HSE06 run on orthorhombic MgZnS2 in Pmc21, no. 26 finished: calculated Eg^dir = 3.861 eV
r2SCAN run on trigonal Y3PS2 in P-3m1, no. 164 finished: average volume per atom = 21.7 Å³ per atom
SOGGA run on tetragonal MnRh2Al3 in P4/mmm, no. 123 finished: lowest optical-branch frequency at the BZ center (negative for an imaginary mode) = 128.0 1/cm
rVV10 run on hexagonal YHBrI in P63mc, no. 186, uniaxially strained by +2% along [0001] (remark: without LO-TO splitting) finished: ω_max(Γ) = 986 1/cm
PET-MAD-S 1.6 (machine-learned potential) run on rhombohedral RbTlI2 in R3m, no. 160 finished: C44 = 9.69 GPa, Voigt-Reuss-Hill Poisson ratio ν_VRH = 0.316, longitudinal sound velocity vl (polycrystalline) = 1.986 km/s, transverse sound velocity vt of the polycrystalline aggregate = 1.029 km/s, Debye temperature from elastic constants = 94.97 K
TM run on tetragonal BaMnGe in P4/nmm, no. 129, biaxially strained by -2% in the (100) plane finished: net magnetization = 1.22 Bohr magnetons per atom
MACE-MPA-0 (machine-learned potential) run on rhombohedral NaLuSe2 in R-3m, no. 166 finished: average volume per atom = 25.0 Å³ per atom
GW (G₀W₀@r2SCAN) run on h-BN in P63/mmc, +0.75% uniaxial strain along [1-100] finished: calculated band gap = 6.04 eV [measured: unstrained BN (h-BN, P63/mmc): band gap 5.9 eV (approximate)]
HSE06 run on orthorhombic Cs2PbClI2Br3 in Fmm2, no. 42 (remark: doubtful) finished: hole effective mass (harmonic mean over directions) = 1.055 m0
r2SCAN run on tetragonal TlInCd2F4Cl2 in I4mm, no. 107 finished: static εr = 23.1
HSE06 run on trigonal CaSnSeO6 in P312, no. 149 finished: C13 = 51.38 GPa, C33 = 125.4 GPa, C44 = 43.03 GPa, Voigt-Reuss-Hill Poisson ratio ν_VRH = 0.283, longitudinal sound velocity vl (polycrystalline) = 6.227 km/s, transverse sound velocity vt of the polycrystalline aggregate = 3.427 km/s
r2SCAN+D3(BJ)-ATM run on tetragonal LaAuCdGe2 in I-4m2, no. 119 finished: E_f = -0.55 eV/atom
B3LYP run on coesite (SiO2) in C2/c, -1% biaxial strain in the (010) plane finished: calculated band gap = 8.15 eV [measured: unstrained SiO2 (quartz, P3121): band gap 9.0 eV (approximate)]
HSE06 run on trigonal In3Al3P2As4 in P3m1, no. 156 (remark: without LO-TO splitting) finished: ω_max(Γ) = 440 1/cm
PBEsol run on monoclinic Cd2HfO4 in C2/m, no. 12 finished: average volume per atom = 13.4 Å³ per atom
r2SCAN run on Fe2AlSi in P4/mmm finished: calculated band gap = 0.00 eV